At the PBEsol ΔSCF on r2SCAN+rVV10 geometries level, an N atom (in C5H12CuNO; bonded to 3 C and Cu) of the adsorbed product of the step O-H* + Cu(dmap)2 → O-Cu(dmap)* + Hdmap (dmap = 1-dimethylamino-2-propoxo) on OH-terminated α-cristobalite SiO₂(101) bearing 4.9 single Si–OH groups per square nanometer (coverage 0.61 per nm²) (remark: not checked against measurements; the product may have lower forms) shows a N 1s binding energy shift relative to N bonded to 3 H in gas-phase NH₃ of 1.00 eV.
According to HSE06 ΔSCF on r2SCAN+rVV10 geometries, an N atom (in C6H16HfN2; bonded to 2 C and Hf, and to Hf of the surface) of the adsorbed product of the step O-H* + O-Hf(NEtMe)3* → (O)2Hf(NEtMe)2* + HNEtMe (earlier: Hf(NEtMe)4 binds at O-H and loses NEtMe as HNEtMe) on hydroxyl-covered monoclinic HfO₂(001) with a bridging OH density of 7.6 × 10¹⁴ cm⁻² (coverage 0.95 per nm²) (remark: not checked against measurements; the product may have lower forms) has a XPS chemical shift of N 1s referenced to N bonded to 2 C and one Hf in TEMAHf vapor of 0.16 eV.
At the r2SCAN ΔSCF on r2SCAN+rVV10 geometries level, an N atom (in a molecule with no bond to the surface; bonded to 2 H and C; accepting an H bond from N, donating 2 H bonds to N) of intact adsorbed aniline on a-Si₃N₄ with 4.3 NH₂/nm² and 4.3 NH/nm² (coverage 0.86 per nm²) (remark: not checked against measurements; one small patch, and a learned potential made the glass; the surface is metastable, as it has a lower form) shows a N 1s photoemission binding-energy shift ΔE_b from the N site bonded to 2 H and C in an isolated aniline molecule of -2.45 eV, an initial-state part of the N 1s shift (relative to N bonded to 2 H and C in gaseous aniline) of -0.98 eV and a final-state (screening) part of the N 1s shift (relative to N bonded to 2 H and C in gaseous aniline) of -1.47 eV.
According to PBEsol ΔSCF on HSE06 geometries, an N atom (bonded to 3 Si at 1.70 to 1.76 Å; 2.9 Å from the defect's centre; 6.2 Å into the amorphous Si3N4 from the other interface) at an N vacancy (charge 0; spin moment 1 μB; 6.2 Å into the amorphous Si3N4 from the interface) in a stack of SiO₂ on the Si₃N₄ substrate (remark: atoms' shifts narrowly missed their lab check; one small model of the interface; the mean of any spin-split line) has a N 1s binding energy shift with respect to the same atom without the defect of -0.32 eV.
At the PBEsol ΔSCF on HSE06 geometries level, an N atom (bonded to 3 Si at 1.64 to 1.70 Å; 4.6 Å from the defect's centre; 3.7 Å into the amorphous Si3N4 from the interface at the N face (000-1) of Al0.25Ga0.75N) at an N vacancy (charge +1; 0.8 Å into the Al0.25Ga0.75N from the interface at the N face (000-1) of Al0.25Ga0.75N) in a stack of Si₃N₄/Al₀.₂₅Ga₀.₇₅N structure with polar interfaces (remark: atoms' shifts narrowly missed their lab check; one small model of the interface) shows a N 1s binding energy shift with respect to the same atom without the defect of 0.19 eV, a N 1s binding-energy shift excluding final-state screening, vs. the same atom with no defect of 0.21 eV and a final-state term of ΔE_B(N 1s) relative to the same atom in the defect-free model of -0.02 eV.
According to PBEsol ΔSCF on r2SCAN+rVV10 geometries, an N atom (bonded to H and 2 C, and to Zr of the surface) of intact adsorbed HNMe2 on hydroxyl-covered monoclinic ZrO₂(1̄11) with a bridging OH density of 4.5 × 10¹⁴ cm⁻² (coverage 0.75 per nm²) (remark: not checked against measurements) has a N 1s XPS binding-energy shift relative to N bonded to H and 2 C in HNMe2 vapour of -0.30 eV.
At the PBEsol ΔSCF on r2SCAN geometries level, B on Ga's site next to Ca on Ga's site in wurtzite GaN (space group P63mc) (charge -1, atom: N with 1 B at 1.46 Å, 2 Ga at 1.94 Å and 1 Ca at 2.28 Å, 1.5 Å from the defect) (remark: such values missed their lab check) shows a change in nitrogen 1s binding energy from its perfect-crystal value of -0.70 eV.
At the HSE06 ΔSCF on r2SCAN geometries level, the yttrium–oxygen complex (YAl–ON) in w-aluminum nitride (charge +1, atom: N with 3 Al at 1.87 to 1.88 Å and 1 Y at 2.19 Å, 2.2 Å from the defect) (remark: such values missed their lab check) shows a change in nitrogen 1s binding energy from its perfect-crystal value of 0.08 eV.
At the PBEsol ΔSCF on r2SCAN+rVV10 geometries level, an N atom (bonded to 2 C and Hf; one of 2 alike) of intact adsorbed Hf(NEtMe)4 on bare bixbyite In2O3(111) (coverage 0.56 per nm²) (remark: not checked against measurements) shows a XPS chemical shift of N 1s referenced to N bonded to 2 C and one Hf in TEMAHf vapor of 0.01 eV.
According to HSE06 ΔSCF on r2SCAN+rVV10 geometries, an N atom (in C7H11NTi; bonded to 2 C and Ti) of the adsorbed product of the step O-H* + O-Ti(C5H5)(NMe2)2* → (O)2Ti(C5H5)(NMe2)* + HNMe2 (earlier: TiCp(NMe2)3 binds at O-H and loses NMe2 as HNMe2) on hydroxylated anatase TiO2(001), with 4.7 terminal OH per nm² (coverage 0.78 per nm²) (remark: not checked against measurements; the real surface's full reconstruction is left out; the product may have lower forms) has a core-level N 1s binding-energy shift (relative to N bonded to 2 C and Ti in gaseous TiCp(NMe2)3) of 0.17 eV.